Simulation summary

[HSE06 hybrid DFT] Al2GaInO6 [Cm, #8], -3% biaxial strain in the (010) plane, other dimensions held: computed minimum direct band gap = 5.298 eV